Ba2CaTaO6 (space group C2/m) / r2SCAN-L / near-Fermi-level density of states (DOS, window half-width ≈ 0.4 eV): 0.883 states/eV per atom
Hg7Se2Te5 (space group Cm), Bi substituting for Te (site 2 of 5), 10% Bi / r²SCAN / lattice constant a: 15.17 Å / b-axis length: 4.534 Å / c-axis lattice parameter: 13.85 Å / mean distance between the dopant and its 4 nearest neighbours: 2.830 Å / relative variation of the volume per atom: 0.287 %
TiMo2S6 (space group Cm), two-dimensional (2D) nanosheet, 2 layers / HSE06+D3(BJ) (remark: doubtful) / ionization potential (IP): 6.45 eV
AuIn2SnBi (space group P3m1) / r²SCAN / formation energy from the elements: -0.04 eV atom⁻¹
ordered GaAs0.5Sb0.5 (space group P1) / r²SCAN / lattice constant a: 4.179 Å / b-axis length: 7.217 Å / c-axis lattice parameter: 14.45 Å
Ni2Cu (space group C2/c), (001) face, 8.1 Å film / HSE06 (remark: doubtful: the cells may be in different spin or electronic states, so their differences needn't come from the stated change) / net spin moment: 0.58 μ_B/atom
Nb4W2Mo3 (space group P-3m1) / MACE-MPA-0 (machine-learned potential) / bulk modulus: 272 GPa
Mg7Au (space group Fm-3m), Mn on the Mg site (next to 12 Mg), 1 in 56 / r²SCAN / degree of spin polarisation around E_F: -0.06 % / highest spin magnetic moment among all atomic sites: 4.093 μB
Ga2Al6N7P (space group P3m1), neutral N vacancy (site 6 of 7), 48-atom cell, from the pure elements / SG4 (remark: doubtful: it includes the strain energy of another functional's geometry) / formation energy E_f: 4.92 eV
Fe2CoPtNi2 (space group P4mm), (110) face, 3.6 Å film / GGA-PBEsol / near-Fermi-level density of states (DOS, window half-width ≈ 0.2 eV): 1.144 states/eV per atom / degree of spin polarisation around E_F: -57.42 % / highest spin magnetic moment among all atomic sites: 2.933 μB
TaSbO5 (space group Pmc21) / GGA-PBEsol (remark: doubtful: a reported test of magnetic order or of stability may not show what is said of it) / atomic volume: 13.8 Å3/atom
NaNiO2 (space group P21/c), (010) face, 13.5 Å film / GGA-PBEsol / highest spin magnetic moment among all atomic sites: 1.242 μB
SrNiH6 (space group R-3m), (11-20) face, 4.7 Å film / BEEF-vdW (remark: doubtful: it includes the strain energy of another functional's geometry) / γ_surf: 0.54 J m⁻²
CaRh2GeP (space group I4mm), neutral Ca vacancy, 25-atom cell / GGA-PBEsol / near-Fermi-level density of states (DOS, window half-width ≈ 0.4 eV): 0.438 states/eV per atom
Li2O (space group Fm-3m), (311) face, 5.5 Å film / HISS / electron affinity χ: 1.00 eV
Zr5RhZn4 (space group P4/mmm), neutral Zn vacancy (8-fold site), 40-atom cell, from the pure elements / r²SCAN / formation energy E_f: 1.79 eV